MnBiSbTe4 (R3m, #160), sheet, 2-layer slab by r2SCAN+rVV10 -> electron affinity 4.0 eV
InGaNAs (P3m1, #156), (11-20) surface, 3.5 Å slab by LDA -> electron affinity 4.1 eV
magnesium chloride (Pmma, #51), sheet, 3-layer slab by r2SCAN+D3(BJ) -> electron affinity 2.7 eV
Al5GaSe6, sheet by r2SCAN (remark: doubtful) -> electron affinity 3.6 eV
AlP, sheet by HSE06 -> electron affinity 2.6 eV
SnSi2Ge3 (I-4m2, #119), (100) surface, H-passivated thin film, t = 6.1 Å by optB86b-vdW -> electron affinity 3.6 eV
Al2NP (R3m, #160), (11-20) surface, 7.0 Å slab by PBEsol -> electron affinity 4.0 eV
M'-YTaO4 (P2/c), (010) surface, 10.8 Å film by HSE06@PBE -> electron affinity 2.8 eV
TlSe-type InTlTe2, (101) surface, 10.8 Å slab by PBEsol (remark: doubtful: the cells may differ in a second way, such as a distortion that only some of them made, so their differences needn't come from the stated change) -> electron affinity 4.2 eV
InGaS3 (R3c), (11-20) surface, 12.9 Å film by PBE -> electron affinity 4.9 eV
tetradymite-type Sb2SeTe2, sheet, 2-layer slab by LDA -> electron affinity 4.6 eV
TiSn2S6 (C2/m, #12), sheet, 2-layer slab by r2SCAN -> electron affinity 5.9 eV
InGaAlAs3 (Imm2, #44), (010) surface, 8.3 Å slab by PBE -> electron affinity 3.9 eV
InGaAsSb (R3m, #160), (11-20) surface, 6.5 Å slab by PBEsol -> electron affinity 4.7 eV
ScSbSeTe2 (Cm, #8), sheet, 1L by LDA -> electron affinity 4.8 eV
Mg3ICl5 (P31m), sheet, 1 layer by rev-vdW-DF2 -> electron affinity 2.5 eV